[PBEsol ΔSCF on r²SCAN+rVV10 geometries] bare W(110), surface W atom (bonded to 10 W, and to Si of the adsorbate; level with the adsorbate-free surface's top heavy atom) beside reacted Si(nPr)(OMe)3 (split into C5H13O2Si (on W) and CH3O (on W)), coverage 0.67 per nm² (remark: its lab check passed, but had no case like this; other products may be lower): W 4f7/2 binding energy (referenced to the Fermi level, calibrated to one measured line) = 30.92 eV, binding energy offset of the tungsten 4f7/2 photoemission peak from the substrate's own peak = -0.47 eV
[r²SCAN ΔSCF] monoclinic HfO2(010) between W(110) electrodes with 5.6 more O per nm², W atom (bonded to 2 O at 1.96 to 2.19 Å and 8 W at 2.71 to 3.31 Å; bonded to the added O; in the electrode's outer plane) at interstitial O (1.3 Å outside the electrode's outer plane) in a stack (remark: atoms' shifts narrowly missed their lab check; one small model of the interface): W 4f7/2 BE (vs. EF, calibrated to one measured line) = 31.72 eV, W 4f BE shift vs. the mean BE inside the defect-free electrode = 0.62 eV
[RPBE ΔSCF on r²SCAN+rVV10 geometries] clean Pt(111), W atom (in Cl3W; bonded to 3 Cl, and to 3 Pt of the surface) of the adsorbed product of the step WCl4* → WCl3* + Cl* (earlier: WCl5 dissociates at its bond to Cl), coverage 0.94 per nm² (remark: its lab check passed, but had no case like this; the program warned about the relaxation's electronic state; its calibration, in a metal, may not carry over; the product may have lower forms; less sure for a transition metal in a compound): W 4f7/2 binding energy (referenced to the Fermi level, calibrated to one measured line) = 33.00 eV
[RPBE ΔSCF on r²SCAN+rVV10 geometries] clean Mo(110), W atom (bonded to O and 4 Cl, and to 4 Mo of the surface) of intact adsorbed WOCl4, coverage 0.89 per nm² (remark: its lab check passed, but had no case like this; partly dissociated, with a bond stretched by over 18%; its calibration, in a metal, may not carry over; at best metastable, as a reacted form is lower; less sure for a transition metal in a compound): W 4f7/2 binding energy (referenced to the Fermi level, calibrated to one measured line) = 31.78 eV
[HSE06 ΔSCF on r²SCAN+rVV10 geometries] hydroxylated α-cristobalite SiO2(101) (single silanols, 4.9 OH/nm²), W atom (in F4W; bonded to 4 F, and to 2 O of the surface) of the adsorbed product of the step O-H* + O-WF5* → (O)2WF4* + HF (earlier: WF6 binds at O-H and loses F as HF), coverage 0.61 per nm² (remark: its lab check passed, but had no case like this; its calibration, in a metal, may not carry over; the product may have lower forms; less sure, as electrons probably drifted into a level that the hole pulls down; functionals disagree widely; less sure for a transition metal in a compound): binding energy Eb of the tungsten 4f7/2 level with respect to the vacuum level of the surface without adsorbates (calibrated to one measured line) = 44.15 eV
[PBEsol ΔSCF on r²SCAN+rVV10 geometries] clean Al(111), W atom (in C6O5W; bonded to 6 C, and to Al of the surface) of reacted W(CO)6 (split into C6O5W (on Al) and O (on Al)), coverage 0.91 per nm² (remark: its lab check passed, but had no case like this; its calibration, in a metal, may not carry over; other products may be lower; less sure for a transition metal in a compound): W 4f7/2 binding energy (referenced to the Fermi level, calibrated to one measured line) = 31.33 eV